Formula & Symmetry & Case & Functional & Remark & Result \\
\hline
Ru & P6$_3$/mmc & atomic Br adsorbate on the (0001)-oriented surface, unreconstructed, with the B step (close-packed, with a triangular microfacet), on the vicinal (01-19) surface with terraces 10.5 Å wide on average, between A and B steps in turn, one Br per 8.1 Å of step & RPBE on rescaled PBEsol geometries & the same calculation in r2SCAN+rVV10 missed its lab check & terrace-to-step segregation energy (lowest-energy site on each, positive for enrichment at steps) 0.23 eV; ΔE$_{step}$ per unit step length (Br, terrace → step) -28 meV/Å; base-10 logarithm of the occupation of the most favourable step site relative to the most favourable terrace site (dilute Boltzmann approximation, 25 °C) 3.8; base-10 logarithm of the occupation of the most favourable step site relative to the most favourable terrace site (dilute Boltzmann approximation, 200 °C) 2.4; base-10 logarithm of the occupation of the most favourable step site relative to the most favourable terrace site (dilute Boltzmann approximation, 400 °C) 1.7 \\
RuAl & Pm-3m & adsorbed atomic O on the (110) surface, unreconstructed, with the step along [1-11], on the vicinal (5 4 -1) surface with terraces 10.9 Å wide, one O per 10.3 Å of step & DFT (PBEsol) & the same calculation in r2SCAN+rVV10 missed its lab check & terrace-to-step segregation energy (lowest-energy site on each, positive for enrichment at steps) 0.07 eV; ΔE$_{step}$ per unit step length (O, terrace → step) -6 meV/Å; base-10 logarithm of the occupation of the most favourable step site relative to the most favourable terrace site (dilute Boltzmann approximation, 25 °C) 1.1; base-10 logarithm of the occupation of the most favourable step site relative to the most favourable terrace site (dilute Boltzmann approximation, 200 °C) 0.7; base-10 logarithm of the occupation of the most favourable step site relative to the most favourable terrace site (dilute Boltzmann approximation, 400 °C) 0.5 \\
TiN & Fm$\bar{3}$m & atomic O adsorbate on the (100)-oriented surface, unreconstructed, with the step along [010], on the vicinal (501) surface with terraces 10.5 Å wide, one O per 8.4 Å of step & r²SCAN+rVV10 on rescaled PBEsol geometries & this method missed its lab check; a single point with large forces left, so relaxing it would change the energy & terrace-to-step segregation energy (lowest-energy site on each, positive for enrichment at steps) 1.55 eV; ΔE$_{step}$ per unit step length (O, terrace → step) -183 meV/Å; base-10 logarithm of the occupation of the most favourable step site relative to the most favourable terrace site (dilute Boltzmann approximation, 25 °C) 26.2; base-10 logarithm of the occupation of the most favourable step site relative to the most favourable terrace site (dilute Boltzmann approximation, 200 °C) 16.5; base-10 logarithm of the occupation of the most favourable step site relative to the most favourable terrace site (dilute Boltzmann approximation, 400 °C) 11.6 \\
Co & Fm-3m & solute Cu on the (111) surface, unreconstructed, with the B step (close-packed, with a triangular microfacet), on the vicinal (332) surface with terraces 11.3 Å wide, one Cu per 7.3 Å of step & r²SCAN+rVV10 on rescaled PBEsol geometries & this method missed its lab check & terrace-to-step segregation energy (lowest-energy site on each, positive for enrichment at steps) 0.34 eV; ΔE$_{step}$ per unit step length (Cu, terrace → step) -45 meV/Å; base-10 logarithm of the occupation of the most favourable step site relative to the most favourable terrace site (dilute Boltzmann approximation, 25 °C) 5.7; base-10 logarithm of the occupation of the most favourable step site relative to the most favourable terrace site (dilute Boltzmann approximation, 200 °C) 3.6; base-10 logarithm of the occupation of the most favourable step site relative to the most favourable terrace site (dilute Boltzmann approximation, 400 °C) 2.5 \\